Computed values

Cu2ZnGeTe2Se2 [Fmm2, no. 42] by PET-MAD-S 1.6 (machine-learned potential) => G_Hill 25.64 GPa, polycrystalline Young's modulus (Hill) 66.89 GPa, maximum phonon frequency at Γ (simulation cell) 233.8 cm-1, ΔH_mix relative to Cu2ZnGeTe4 (I-42m) and Cu2ZnGeSe4 (I-42m) 17.96 meV atom⁻¹, VRH Poisson's ratio 0.304, isotropic aggregate VP 3.982 km s⁻¹
Ba3HfSn2O9 [P-3m1, no. 164] by HSE06 => calculated widest gap in the density of states around EF 4.422 eV, calculated highest occupied to lowest unoccupied eigenvalue gap 4.422 eV
Zr5AgSn3 [P63/mcm] by r2SCAN => lattice parameter along the a axis 8.731 Å, unit cell dimension c 5.926 Å
Cd6S4SeTe [P1, no. 1], Zn(Cd) center (next to 3 S and 1 Se), 1 of 24 replaced by r2SCAN => calculated widest gap in the density of states around EF 0.735 eV, calculated highest occupied to lowest unoccupied eigenvalue gap 0.735 eV
AgAuTe [C2/m, no. 12] by PBEsol (remark: without LO-TO splitting) => highest Γ-point phonon frequency 186 cm-1
Na4InBr5 [I4/m] by N12 => directionally averaged hole effective mass (harmonic mean) 0.584 m0
Na3InCl6 [R-3, no. 148], Se(Cl) center, 1 of 18 replaced by r2SCAN => cell spin magnetic moment 1 Bohr magnetons, max. atomic spin moment ms 0.535 Bohr magnetons
(010)-oriented SrWO4 surface [P2/c, no. 13], 5.8 Å thin film by r2SCAN => ionization energy 7.30 eV
(10-10)-oriented YAuIn surface [P-62m, no. 189], 13.2 Å thin film by LDA => DOS within ~0.2 eV of EF 0.674 states/eV per atom
(001)-oriented Ca2CdO3 surface [Immm, no. 71], 5.0 Å thin film by r2SCAN => calculated band gap 1.14 eV
InAl3N2P2 [P3m1] by PET-MAD-S 1.6 (machine-learned potential) => G_Hill 50.64 GPa, polycrystalline Young's modulus (Hill) 130.9 GPa, elastic modulus C11 151.5 GPa, elastic modulus C12 56.03 GPa, elastic modulus C13 79.15 GPa, elastic modulus C33 256.5 GPa
(001)-oriented Ag8Al surface [I4/mmm, no. 139], 8.1 Å thin film by PBEsol => surface energy 1.18 J/m2
CrTi2ZrN4 [P4/mmm, no. 123], Sn(Zr) center, 1 of 4 replaced by PBEsol+DMFT => largest persistent d-electron local moment in the paramagnet 2.647 Bohr magnetons, max. d-shell μ_inst 3.027 Bohr magnetons
Pd5Al2 [P-1, no. 2], neutral V(Pd) center (13-fold site), Al-rich environment, 28 atoms per supercell by HSE06 (remark: doubtful: it includes the strain energy of another functional's geometry) => energy of formation 0.69 eV
Nb2FePtSn2 [Fdd2, no. 43], Tl(Sn) center, 1 of 8 replaced by PBEsol => max. atomic spin moment ms 0.361 Bohr magnetons
Si13C [Imm2, no. 44], neutral Si(i) center, C-rich environment, 28 atoms per supercell by PBEsol => energy of formation 1.56 eV
(010)-oriented Rb2PdO2 surface [Immm, no. 71], 6.1 Å thin film by MS0 => ionization energy 0.85 eV
ScHf2Zn9, (100) slab, thickness ≈ 8 Å, indices referred to the ordered cell by HISS => DOS within ~0.2 eV of EF 0.416 states/eV per atom
Ta3W2Fe [P4/mmm, no. 123], neutral V(Fe) center, 24-atom supercell by r2SCAN => DOS within ~0.4 eV of EF 0.695 states/eV per atom, spin polarization near EF 7.56 %, cell spin magnetic moment 1.65 Bohr magnetons, max. atomic spin moment ms 1.803 Bohr magnetons
Co4NiCu [P-6], Zn substituting for Cu, 1 in 6 by PBEsol (remark: doubtful) => cell spin magnetic moment 41.5 Bohr magnetons
(001)-oriented Zr6NbRh5 surface [Immm, no. 71], 13.7 Å thin film by r2SCAN => surface energy 1.63 J/m2
Sr4SbAsBr2 [I-4m2, no. 119] by r2SCAN => mean atomic volume 34.8 Å3/atom
Ti4Ir3 [P-1, no. 2], neutral V(Ti) center (site 5 of 5), 28-atom supercell by HISS => DOS within ~0.4 eV of EF 0.484 states/eV per atom
BaIn2Te4 [Cccm, no. 66], Cl(Te) center (site 1 of 2), 1 of 16 replaced by HSE06 => calculated widest gap in the density of states around EF 1.576 eV, calculated highest occupied to lowest unoccupied eigenvalue gap 0.000 eV
NbSn5 [Pmma, no. 51], Ti(Nb) center, 1 of 4 replaced by PBEsol => DOS within ~0.4 eV of EF 0.488 states/eV per atom
Zn3Ga2Ge3N8 [P-4, no. 81], neutral V(Ga) center (site 1 of 2), 32-atom supercell by HSE06 (remark: doubtful: the run may have ended in a false, metastable or unconverged electronic or spin state) => calculated widest gap in the density of states around EF 1.156 eV, calculated highest occupied to lowest unoccupied eigenvalue gap 0.000 eV, cell spin magnetic moment 1.002 Bohr magnetons, max. atomic spin moment ms 0.175 Bohr magnetons
Na2HgF4 [C2/m], (010) surface, 6.8 Å film by HSE06 => calculated direct gap Eg,dir 4.314 eV
La2PbI2 [C2/m, no. 12] by HSE06+D3 => calculated band gap 0.55 eV
(001)-oriented Li2O surface [P42/mnm, no. 136], 13.8 Å thin film by HSE06 => calculated direct gap Eg,dir 4.484 eV
ZrRh3Zn2 [P-3m1, no. 164], Nb(Zr) center, 1 of 6 replaced by HSE06 (remark: doubtful: it includes the strain energy of another functional's geometry) => substitution energy 0.86 eV
Ga2Al3BAs6 [Cm, no. 8], neutral Al(i) center, 72-atom supercell by LDA => cell spin magnetic moment 1 Bohr magnetons, max. atomic spin moment ms 0.370 Bohr magnetons
Ge2Mg2SeS2Te [Cm] by r2SCAN => directionally averaged hole effective mass (harmonic mean) 0.306 m0, median of the energy distribution of optical transitions 3.489 eV, ΔH_mix relative to Ge2Mg2S3Te (Cm) and Ge2Mg2Se3Te (Cm) 6.608 meV atom⁻¹